Calculated properties

Q: What does DFT-r2SCAN give for Zr<sub>2</sub>VSi<sub>2</sub> (P4/mbm, tetragonal)?
A: The electronic density of states at the Fermi level N(E<sub>F</sub>) is 0.55 per eV per atom.

Q: What does DFT-r2SCAN give for Sc7PS5 (Cmcm)?
A: The electronic density of states at the Fermi level N(E<sub>F</sub>) is 0.47 per eV per atom.

Q: What does DFT-HSE06 give for KLiSnSe<sub>2</sub> (C2/m, monoclinic)?
A: The calculated band gap is 1.62 eV.

Q: What does DFT-r2SCAN give for LaCuZn (Pnma, orthorhombic)?
A: The unscreened Drude plasma energy is 2.98 eV, the lowest principal unscreened plasma frequency is 2.61 eV, the lowest volume plasmon energy E<sub>p</sub> is 12.30 eV, the plasmonic FOM (−Re ε/Im ε) at 633 nm is 0.53, the total solar absorptance of an opaque surface is 34 % and the visible light transmittance of a 10 nm film is 28 %.

Task: estimate the DFT-r2SCAN result for ScZr (Pnma).
Answer: Sc 3d PDOS at E<sub>F</sub> (states/eV/Sc atom) 0.84 and Zr 4d PDOS at E<sub>F</sub> (states/eV/Zr atom) 1.01

Q: What does DFT-r2SCAN give for ScNiGe<sub>3</sub> (Cmmm, orthorhombic)?
A: The crystal density is 6.36 g/cm^3.

Q: What does r²SCAN+rVV10 give for Rb<sub>3</sub>VS<sub>4</sub> (Pnma, orthorhombic)?
A: The formation energy is -1.41 eV atom⁻¹.

Task: estimate the DFT-HSE06 result for NaInGa2Br8 (P-3).
Answer: calculated smallest valence-to-conduction band separation at the same k-point 5.02 eV and bandgap calculated with spin–orbit coupling (SOC) 4.78 eV

Q: What does r²SCAN+rVV10 shifted to the HSE06 gap give for KTl<sub>2</sub>NdBr<sub>6</sub> (R3, rhombohedral)?
A: The ordinary refractive index at 589 nm is 1.96 and the index of refraction for c-polarized light (589 nm) is 1.92.

Task: estimate the DFT-r2SCAN result for CsLaTiO<sub>4</sub> (P2<sub>1</sub>/m, monoclinic).
Answer: bandgap (r2SCAN, SOC not included) 4.85 eV

Task: estimate the DFT-r2SCAN result for VCr<sub>2</sub>Co<sub>5</sub> (I4/mmm, tetragonal).
Answer: average Bader charge of V 1.02 e, average Bader charge of Cr 0.48 e and average Bader charge of Co -0.39 e

Q: What does DFT-r2SCAN give for SrIr<sub>2</sub>GeAs (I4mm, tetragonal)?
A: The magnitude of the Ge quadrupole coupling constant is 6.63 MHz, the position of the highest-frequency peak in the germanium NQR spectrum is 1.11 MHz, the main component V<sub>zz</sub> of the EFG tensor at As is -1.70 ×10²¹ V/m², the η of the EFG at As is 0.00, the magnitude of the As quadrupole coupling constant is 12.8 MHz and the position of the highest-frequency peak in the arsenic NQR spectrum is 6.40 MHz.